{"compound": "tetragonal K4OBr2", "space_group": "No. 139", "system": "uniaxial strain ε = +3% along [110]", "method": "DFT (PBEsol)", "strain energy per atom [meV/atom]": 1.685, "tension-positive uniaxial stress [GPa]": 0.611}